Simulation summary

HSE06+SOC run on Cd0.5Mg0.5S0.625Te0.375/Hg0.625Mg0.375Se0.75Te0.25 heterojunction grown on GaSb(001) finished: electron barrier from the first layer into the second = -0.988 eV, hole barrier from the first layer into the second = -0.393 eV, calculated first layer's gap = 2.085 eV, calculated second layer's gap = 0.704 eV
r²SCAN+rVV10 run on PtAl(100) [P2_13]/NbGa3(101) [I4/mmm] finished: work of separation = 2.89 J/m², shortest distance across = 2.48 Å, contact potential = 0.01 eV
r²SCAN+rVV10 with HSE06 band edges run on Gd2O3(110) [Ia-3]/Rh2O3(010) [Pbcn] junction (remark: 4f levels left out) finished: valence offset (film less substrate) = -0.82 eV, conduction offset (film less substrate) = 2.01 eV
r²SCAN+rVV10 run on I-42d CuAlS2(101) on Pnma SrTa2O6(100) finished: work of separation = 1.40 J/m², shortest distance across = 1.77 Å, interface dipole = 2.18 eV